Simulation summary

Formula; System; Method; Smallest Cl-Ge-O angle [degrees]; Largest Cl-Ge-O angle [degrees]; O-Ge-O angle [degrees]
gaseous GeCl3(acac); name: (acetylacetonato)trichlorogermane; ωB97X-D3(BJ); 85; 175; 86